Task: estimate the transition-state theory with Eckart tunneling on PW6B95-D3(BJ)//ωB97X-D3(BJ) result for the gas-phase addition Mo((CH3)3CN)2(N(CH3)2)2 + H2O → Mo((CH3)3CNH)((CH3)3CN)(N(CH3)2)2(OH) (remark: not checked against measurements; may be far slower at low pressure).
Answer: log10 of the rate constant in cm³ molecule⁻¹ s⁻¹ (100 °C, high-pressure limit) -21.8, log10 of the rate constant in cm³ molecule⁻¹ s⁻¹ (200 °C, high-pressure limit) -20.4, log10 of the rate constant in cm³ molecule⁻¹ s⁻¹ (300 °C, high-pressure limit) -19.4 and log10 of the rate constant in cm³ molecule⁻¹ s⁻¹ (400 °C, high-pressure limit) -18.6

Task: estimate the transition-state theory with Eckart tunneling on ωB97M-V//ωB97X-D3(BJ) result for the gas-phase reaction MoO2Br2 + cyclo[OSiH2OSiH2OSiH2OSiH2] → MoO2(OSiH2OSiH2OSiH2OSiH2Br)Br (second reactant: a molecular model of a siloxane ring of four Si; surface modeled: silica) (remark: not checked against measurements).
Answer: log10 of the rate constant in cm³ molecule⁻¹ s⁻¹ (100 °C, high-pressure limit) -29.3, log10 of the rate constant in cm³ molecule⁻¹ s⁻¹ (200 °C, high-pressure limit) -26.6, log10 of the rate constant in cm³ molecule⁻¹ s⁻¹ (300 °C, high-pressure limit) -24.7 and log10 of the rate constant in cm³ molecule⁻¹ s⁻¹ (400 °C, high-pressure limit) -23.4

Q: What does transition-state theory with Eckart tunneling on r²SCAN-D4//ωB97X-D3(BJ) give for the silylation channel of the gas-phase MoO₂F₂ + Si₂H₆ reaction leading to MoO₂(SiH₃)F + SiH₃F (remark: not checked against measurements)?
A: The log10 of the rate constant in cm³ molecule⁻¹ s⁻¹ (100 °C, high-pressure limit) is -31.8, the log10 of the rate constant in cm³ molecule⁻¹ s⁻¹ (200 °C, high-pressure limit) is -28.2, the log10 of the rate constant in cm³ molecule⁻¹ s⁻¹ (300 °C, high-pressure limit) is -25.7 and the log10 of the rate constant in cm³ molecule⁻¹ s⁻¹ (400 °C, high-pressure limit) is -24.0.

Task: estimate the transition-state theory with Eckart tunneling on CCSD(T)//ωB97X-D3(BJ) result for the silylation channel of the gas-phase IrCl₃ + Si₂H₆ reaction leading to Ir(SiH₃)Cl₂ + SiH₃Cl (remark: not checked against measurements; overstated, as the saddle lies below the reactants; strong spin-orbit coupling is left out; its basis overbinds saddles with such heavy atoms, so the barrier is probably too low).
Answer: log10 of the rate constant in cm³ molecule⁻¹ s⁻¹ (100 °C, high-pressure limit) -9.7, log10 of the rate constant in cm³ molecule⁻¹ s⁻¹ (200 °C, high-pressure limit) -10.4, log10 of the rate constant in cm³ molecule⁻¹ s⁻¹ (300 °C, high-pressure limit) -11.1 and log10 of the rate constant in cm³ molecule⁻¹ s⁻¹ (400 °C, high-pressure limit) -11.6

Task: estimate the transition-state theory with Eckart tunneling on ωB97M-V//ωB97X-D3(BJ) result for the gas-phase ligand exchange SiHCl3 + Al(N(CH3)2)3 → SiHCl2N(CH3)2 + Al(N(CH3)2)2Cl (remark: not checked against measurements; overstated, as the saddle lies below the reactants).
Answer: log10 of the rate constant in cm³ molecule⁻¹ s⁻¹ (100 °C, high-pressure limit) -13.5, log10 of the rate constant in cm³ molecule⁻¹ s⁻¹ (200 °C, high-pressure limit) -13.9, log10 of the rate constant in cm³ molecule⁻¹ s⁻¹ (300 °C, high-pressure limit) -14.2 and log10 of the rate constant in cm³ molecule⁻¹ s⁻¹ (400 °C, high-pressure limit) -14.4

Q: What does transition-state theory with Eckart tunneling on r²SCAN-D4//ωB97X-D3(BJ) give for the protonolysis reaction Ga(C₂H₅)₃(g) + N₂H₄(g) → Ga(NH₂NH)(C₂H₅)₂(g) + C₂H₆(g) (remark: the same calculation in ωB97M-V missed its lab check on rates)?
A: The log10 of the rate constant in cm³ molecule⁻¹ s⁻¹ (100 °C, high-pressure limit) is -20.1, the log10 of the rate constant in cm³ molecule⁻¹ s⁻¹ (200 °C, high-pressure limit) is -19.0, the log10 of the rate constant in cm³ molecule⁻¹ s⁻¹ (300 °C, high-pressure limit) is -18.2 and the log10 of the rate constant in cm³ molecule⁻¹ s⁻¹ (400 °C, high-pressure limit) is -17.6.

Q: What does transition-state theory with Eckart tunneling on PBE0-D3(BJ)//ωB97X-D3(BJ) give for the gas-phase ligand exchange Pt(MeCp)(CH3)3 + SiH3N(CH3)2 → Pt(N(CH3)2)(MeCp)(CH3)2 + SiH3CH3 (remark: not checked against measurements)?
A: The log10 of the rate constant in cm³ molecule⁻¹ s⁻¹ (100 °C, high-pressure limit) is -42.0, the log10 of the rate constant in cm³ molecule⁻¹ s⁻¹ (200 °C, high-pressure limit) is -36.8, the log10 of the rate constant in cm³ molecule⁻¹ s⁻¹ (300 °C, high-pressure limit) is -33.4 and the log10 of the rate constant in cm³ molecule⁻¹ s⁻¹ (400 °C, high-pressure limit) is -31.0.

Q: What does transition-state theory with Eckart tunneling on PBE0-D3(BJ)//ωB97X-D3(BJ) give for the gas-phase reaction RuO4 + SiH3NHSiH3 → RuO3(N(SiH3)2)(OH) (second reactant: a molecular model of an imide bridge; surface modeled: silicon nitride) (remark: not checked against measurements; spin-contaminated; part of the path wasn't followed, so the barrier may be higher)?
A: The log10 of the rate constant in cm³ molecule⁻¹ s⁻¹ (100 °C, high-pressure limit) is -31.6, the log10 of the rate constant in cm³ molecule⁻¹ s⁻¹ (200 °C, high-pressure limit) is -28.0, the log10 of the rate constant in cm³ molecule⁻¹ s⁻¹ (300 °C, high-pressure limit) is -25.7 and the log10 of the rate constant in cm³ molecule⁻¹ s⁻¹ (400 °C, high-pressure limit) is -23.9.

Q: What does transition-state theory with Eckart tunneling on PBE0-D3(BJ)//ωB97X-D3(BJ) give for the gas-phase reaction Si(CH3)2(N(CH3)2)2 + SiH3OH → Si(CH3)2(OSiH3)(N(CH3)2) + HN(CH3)2 (second reactant: a molecular model of a lone silanol, in its smallest model; surface modeled: silica) (remark: not checked against measurements; part of the path wasn't followed, so the barrier may be higher)?
A: The log10 of the rate constant in cm³ molecule⁻¹ s⁻¹ (100 °C, high-pressure limit) is -22.2, the log10 of the rate constant in cm³ molecule⁻¹ s⁻¹ (200 °C, high-pressure limit) is -20.9, the log10 of the rate constant in cm³ molecule⁻¹ s⁻¹ (300 °C, high-pressure limit) is -20.0 and the log10 of the rate constant in cm³ molecule⁻¹ s⁻¹ (400 °C, high-pressure limit) is -19.3.

Q: What does transition-state theory with Eckart tunneling on PW6B95-D3(BJ)//ωB97X-D3(BJ) give for the gas-phase abstraction Cu(iPr-amd) + H → Cu(CH3CH(CH2)NC(CH3)NCH(CH3)CH3) + H2 (iPr-amd: N,N'-diisopropylacetamidinate) (remark: not checked against measurements; the pair may be trapped as a complex)?
A: The log10 of the rate constant in cm³ molecule⁻¹ s⁻¹ (100 °C, high-pressure limit) is -12.2, the log10 of the rate constant in cm³ molecule⁻¹ s⁻¹ (200 °C, high-pressure limit) is -12.1, the log10 of the rate constant in cm³ molecule⁻¹ s⁻¹ (300 °C, high-pressure limit) is -12.0 and the log10 of the rate constant in cm³ molecule⁻¹ s⁻¹ (400 °C, high-pressure limit) is -11.9.

Q: What does transition-state theory with Eckart tunneling on PBE0-D3(BJ)//ωB97X-D3(BJ) give for the gas-phase reaction Zr(N(CH3)2)4 + HOSiH2OSiH2OH → Zr(OSiH2OSiH2OH)(N(CH3)2)3 + HN(CH3)2 (path: proton relay through the neighboring OH; second reactant: a molecular model of a pair of neighbouring silanols; surface modeled: silica) (remark: not checked against measurements; the direct proton transfer may be lower; overstated, as the saddle lies below the reactants)?
A: The log10 of the rate constant in cm³ molecule⁻¹ s⁻¹ (100 °C, high-pressure limit) is -9.6, the log10 of the rate constant in cm³ molecule⁻¹ s⁻¹ (200 °C, high-pressure limit) is -10.5, the log10 of the rate constant in cm³ molecule⁻¹ s⁻¹ (300 °C, high-pressure limit) is -11.7 and the log10 of the rate constant in cm³ molecule⁻¹ s⁻¹ (400 °C, high-pressure limit) is -12.5.

Q: What does transition-state theory with Eckart tunneling on PBE0-D3(BJ)//ωB97X-D3(BJ) give for the protonolysis reaction MoOCl₄(g) + CH₃OH(g) → MoO(CH₃O)Cl₃(g) + HCl(g) (remark: the same calculation in ωB97M-V missed its lab check on rates)?
A: The log10 of the rate constant in cm³ molecule⁻¹ s⁻¹ (100 °C, high-pressure limit) is -14.7, the log10 of the rate constant in cm³ molecule⁻¹ s⁻¹ (200 °C, high-pressure limit) is -14.6, the log10 of the rate constant in cm³ molecule⁻¹ s⁻¹ (300 °C, high-pressure limit) is -14.5 and the log10 of the rate constant in cm³ molecule⁻¹ s⁻¹ (400 °C, high-pressure limit) is -14.3.

Q: What does transition-state theory with Eckart tunneling on PW6B95-D3(BJ)//ωB97X-D3(BJ) give for the gas-phase protolysis Ir(Me-amd)(CO)2 + N2H4 → Ir(NH2NH)(CO)2 + HMe-amd (HMe-amd: N,N'-dimethylacetamidine, Me-amd: N,N'-dimethylacetamidinate) (remark: the same calculation in ωB97M-V missed its lab check on rates; overstated, as the saddle lies below the reactants)?
A: The log10 of the rate constant in cm³ molecule⁻¹ s⁻¹ (100 °C, high-pressure limit) is -16.7, the log10 of the rate constant in cm³ molecule⁻¹ s⁻¹ (200 °C, high-pressure limit) is -15.3, the log10 of the rate constant in cm³ molecule⁻¹ s⁻¹ (300 °C, high-pressure limit) is -15.0 and the log10 of the rate constant in cm³ molecule⁻¹ s⁻¹ (400 °C, high-pressure limit) is -15.0.

Q: What does transition-state theory with Eckart tunneling on ωB97M-V//ωB97X-D3(BJ) give for the protonolysis reaction BBr₃(g) + N₂H₄(g) → BBr₂NHNH₂(g) + HBr(g) (remark: this method missed its lab check on rates; overstated, as the saddle lies below the reactants)?
A: The log10 of the rate constant in cm³ molecule⁻¹ s⁻¹ (100 °C, high-pressure limit) is -12.0, the log10 of the rate constant in cm³ molecule⁻¹ s⁻¹ (200 °C, high-pressure limit) is -12.4, the log10 of the rate constant in cm³ molecule⁻¹ s⁻¹ (300 °C, high-pressure limit) is -12.7 and the log10 of the rate constant in cm³ molecule⁻¹ s⁻¹ (400 °C, high-pressure limit) is -12.9.

Task: estimate the transition-state theory with Eckart tunneling on PW6B95-D3(BJ)//ωB97X-D3(BJ) result for the gas-phase ligand exchange RuF5 + AlH3 → RuHF4 + AlH2F (remark: not checked against measurements; part of the path wasn't followed, so the barrier may be higher; overstated, as the saddle lies below the reactants; the pair may be trapped as a complex).
Answer: log10 of the rate constant in cm³ molecule⁻¹ s⁻¹ (100 °C, high-pressure limit) -9.4, log10 of the rate constant in cm³ molecule⁻¹ s⁻¹ (200 °C, high-pressure limit) -9.4, log10 of the rate constant in cm³ molecule⁻¹ s⁻¹ (300 °C, high-pressure limit) -9.6 and log10 of the rate constant in cm³ molecule⁻¹ s⁻¹ (400 °C, high-pressure limit) -9.8

Task: estimate the transition-state theory with Eckart tunneling on PBE0-D3(BJ)//ωB97X-D3(BJ) result for the gas-phase ligand exchange HfF4 + Si2H6 → HfHF3 + SiH3SiH2F (remark: not checked against measurements).
Answer: log10 of the rate constant in cm³ molecule⁻¹ s⁻¹ (100 °C, high-pressure limit) -27.0, log10 of the rate constant in cm³ molecule⁻¹ s⁻¹ (200 °C, high-pressure limit) -24.2, log10 of the rate constant in cm³ molecule⁻¹ s⁻¹ (300 °C, high-pressure limit) -22.5 and log10 of the rate constant in cm³ molecule⁻¹ s⁻¹ (400 °C, high-pressure limit) -21.2

Task: estimate the transition-state theory with Eckart tunneling on PW6B95-D3(BJ)//ωB97X-D3(BJ) result for the gas-phase reaction CoCp(CO) + SiH3OH → CoH(OSiH3)Cp(CO) (second reactant: a molecular model of a lone silanol, in its smallest model; surface modeled: silica) (remark: not checked against measurements; needs a change of spin, so may be far slower).
Answer: log10 of the rate constant in cm³ molecule⁻¹ s⁻¹ (100 °C, singlet path, high-pressure limit) -29.7, log10 of the rate constant in cm³ molecule⁻¹ s⁻¹ (200 °C, singlet path, high-pressure limit) -26.8, log10 of the rate constant in cm³ molecule⁻¹ s⁻¹ (300 °C, singlet path, high-pressure limit) -24.9 and log10 of the rate constant in cm³ molecule⁻¹ s⁻¹ (400 °C, singlet path, high-pressure limit) -23.5

Task: estimate the transition-state theory with Eckart tunneling on PW6B95-D3(BJ)//ωB97X-D3(BJ) result for the addition reaction OsO₄ + NH₃ → OsO₂(NH₂O)(OH) in the gas phase (remark: not checked against measurements; may be far slower at low pressure).
Answer: log10 of the rate constant in cm³ molecule⁻¹ s⁻¹ (100 °C, high-pressure limit) -34.6, log10 of the rate constant in cm³ molecule⁻¹ s⁻¹ (200 °C, high-pressure limit) -30.0, log10 of the rate constant in cm³ molecule⁻¹ s⁻¹ (300 °C, high-pressure limit) -27.0 and log10 of the rate constant in cm³ molecule⁻¹ s⁻¹ (400 °C, high-pressure limit) -24.8

Task: estimate the transition-state theory with Eckart tunneling on PBE0-D3(BJ)//ωB97X-D3(BJ) result for the abstraction PtCl₂(CO)₂(g) + H(g) → PtCl(CO)₂(g) + HCl(g) (remark: not checked against measurements; in ωB97M-V at 300 °C it's limited by collisions, so only an upper bound; overstated, as the saddle lies below the reactants; strong spin-orbit coupling is left out).
Answer: log10 of the rate constant in cm³ molecule⁻¹ s⁻¹ (100 °C, high-pressure limit) -8.7, log10 of the rate constant in cm³ molecule⁻¹ s⁻¹ (200 °C, high-pressure limit) -8.6, log10 of the rate constant in cm³ molecule⁻¹ s⁻¹ (300 °C, high-pressure limit) -8.6 and log10 of the rate constant in cm³ molecule⁻¹ s⁻¹ (400 °C, high-pressure limit) -8.5

Q: What does transition-state theory with Eckart tunneling on PW6B95-D3(BJ)//ωB97X-D3(BJ) give for the gas-phase reaction MoO2Br2 + Si(OH)(OSiH3)3 → MoO(OSi(OSiH3)3)(OH)Br2 (second reactant: a molecular model of a lone silanol; surface modeled: silica) (remark: not checked against measurements)?
A: The log10 of the rate constant in cm³ molecule⁻¹ s⁻¹ (100 °C, high-pressure limit) is -24.5, the log10 of the rate constant in cm³ molecule⁻¹ s⁻¹ (200 °C, high-pressure limit) is -23.2, the log10 of the rate constant in cm³ molecule⁻¹ s⁻¹ (300 °C, high-pressure limit) is -22.2 and the log10 of the rate constant in cm³ molecule⁻¹ s⁻¹ (400 °C, high-pressure limit) is -21.5.

Task: estimate the transition-state theory with Eckart tunneling on r²SCAN-D4//ωB97X-D3(BJ) result for the gas-phase abstraction Ir(MeCp)(cod) + CH3 → Ir(cyclo[C(CH2)CHCHCHCH])(cod) + CH4 (cod: 1,5-cyclooctadiene) (remark: not checked against measurements).
Answer: log10 of the rate constant in cm³ molecule⁻¹ s⁻¹ (100 °C, high-pressure limit) -16.9, log10 of the rate constant in cm³ molecule⁻¹ s⁻¹ (200 °C, high-pressure limit) -16.4, log10 of the rate constant in cm³ molecule⁻¹ s⁻¹ (300 °C, high-pressure limit) -16.0 and log10 of the rate constant in cm³ molecule⁻¹ s⁻¹ (400 °C, high-pressure limit) -15.6

Q: What does transition-state theory with Eckart tunneling on r²SCAN-D4//ωB97X-D3(BJ) give for the formation of CoH(NH₂)(CO)₂(NO) from Co(CO)₂(NO) and NH₃ by gas-phase oxidative addition (remark: the same calculation in ωB97M-V missed its lab check on rates; spin-contaminated; may be far slower at low pressure)?
A: The log10 of the rate constant in cm³ molecule⁻¹ s⁻¹ (100 °C, high-pressure limit) is -27.4, the log10 of the rate constant in cm³ molecule⁻¹ s⁻¹ (200 °C, high-pressure limit) is -24.4, the log10 of the rate constant in cm³ molecule⁻¹ s⁻¹ (300 °C, high-pressure limit) is -22.4 and the log10 of the rate constant in cm³ molecule⁻¹ s⁻¹ (400 °C, high-pressure limit) is -20.9.

Q: What does transition-state theory with Eckart tunneling on r²SCAN-D4//ωB97X-D3(BJ) give for the gas-phase reaction Ru(C2H5)Cp(CO)2 + SiH(NH2)3 → RuHCp(CO)2 + Si(NH2)3(CH2CH3) (second reactant: a molecular model of a hydride on nitride; surface modeled: silicon nitride) (remark: not checked against measurements; part of the path wasn't followed, so the barrier may be higher)?
A: The log10 of the rate constant in cm³ molecule⁻¹ s⁻¹ (100 °C, high-pressure limit) is -38.8, the log10 of the rate constant in cm³ molecule⁻¹ s⁻¹ (200 °C, high-pressure limit) is -33.9, the log10 of the rate constant in cm³ molecule⁻¹ s⁻¹ (300 °C, high-pressure limit) is -30.8 and the log10 of the rate constant in cm³ molecule⁻¹ s⁻¹ (400 °C, high-pressure limit) is -28.5.

Task: estimate the transition-state theory with Eckart tunneling on PW6B95-D3(BJ)//ωB97X-D3(BJ) result for the gas-phase silylation RuCp2 + SiH4 → Ru(SiH3)Cp + CpH (remark: not checked against measurements; in ωB97M-V at 300 °C it's limited by the products' separation, so only an upper bound).
Answer: log10 of the rate constant in cm³ molecule⁻¹ s⁻¹ (100 °C, high-pressure limit) -51.9, log10 of the rate constant in cm³ molecule⁻¹ s⁻¹ (200 °C, high-pressure limit) -42.0, log10 of the rate constant in cm³ molecule⁻¹ s⁻¹ (300 °C, high-pressure limit) -35.6 and log10 of the rate constant in cm³ molecule⁻¹ s⁻¹ (400 °C, high-pressure limit) -31.1